Calculated properties

HSE06-D3(BJ)//r²SCAN+rVV10 predicts that the reaction SiMe2(NMe2)2 → SiMe2(NMe2)* + NMe2* (dissociative adsorption) on bare (0001) surface of α-Al$_2$O$_3$ (1.37 nm² supercell) (remark: r2SCAN+rVV10 missed its lab check on barriers) has an activation energy with respect to the adsorbed reactant of 0.53 eV, a ΔE‡ measured from the infinitely separated reactants of -2.20 eV and a reverse activation energy of 0.61 eV.